## InBeHf3 [Pm-3m]
DFT (r2SCAN) results
enthalpy of formation: 0.03 eV/atom

## Tc2CoCdO6 [R3]
r²SCAN+U results
maximum magnetic moment on an individual atom: 2.51 μ_B
magnetization: 0.30 T
energy gain of the FM state over the most stable alternative spin configuration: -84 meV per magnetic atom